DFT results

With PBE+U, we obtain for EuNi9In2 in P4/mbm a maximum local spin moment of 6.680 μB.

With DFT-PBE, we obtain for rhombohedral HfZr2CrF12 in #166 a total magnetic moment per atom of 0.28 μB/atom.